{"formula": "stibnite antimony trisulfide", "xc": "r2SCAN+rVV10", "D_calc [g/cc]": 4.56, "E_compound − E_competing phases [meV per atom]": -68, "cohesive energy per atom [eV/atom]": 3.28, "expt.": "density 4.61 g/cm³ (orthorhombic, single crystal, 293 K), cohesive energy 3.12 eV per atom (heats of formation)"}
{"formula": "orthorhombic Ti4C3", "sg": "No. 65", "xc": "r2SCAN meta-GGA", "D_calc [g/cc]": 4.66, "D(E_F) [per eV per atom]": 0.438}
{"formula": "orthorhombic MgAs2Te2Se2", "sg": "No. 62", "xc": "vdW-DF-cx", "D_calc [g/cc]": 5.19, "E_compound − E_competing phases [meV per atom]": 100}
{"formula": "Li3MgSi4", "sg": "P41", "xc": "r2SCAN meta-GGA", "D_calc [g/cc]": 2.05, "E_compound − E_competing phases [meV per atom]": 86, "cohesive energy per atom [eV/atom]": 3.25, "D(E_F) [per eV per atom]": 0.23}
{"formula": "orthorhombic Sc3ReC4", "sg": "No. 71", "xc": "r2SCAN meta-GGA", "D_calc [g/cc]": 6.59, "E_compound − E_competing phases [meV per atom]": 82, "cohesive energy per atom [eV/atom]": 6.79, "D(E_F) [per eV per atom]": 0.16}
{"formula": "cubic Sr4Ga11Ge12", "sg": "No. 223", "xc": "r2SCAN meta-GGA", "D_calc [g/cc]": 5.35, "E_compound − E_competing phases [meV per atom]": 32, "cohesive energy per atom [eV/atom]": 3.45, "D(E_F) [per eV per atom]": 0.23}
{"formula": "trigonal LiSb3Te2", "sg": "No. 164", "xc": "r2SCAN+rVV10", "D_calc [g/cc]": 6.13, "E_compound − E_competing phases [meV per atom]": 84, "cohesive energy per atom [eV/atom]": 2.77}
{"formula": "triclinic NbSbF10", "sg": "No. 2", "xc": "r2SCAN+rVV10", "D_calc [g/cc]": 3.94, "E_compound − E_competing phases [meV per atom]": -6, "cohesive energy per atom [eV/atom]": 4.40}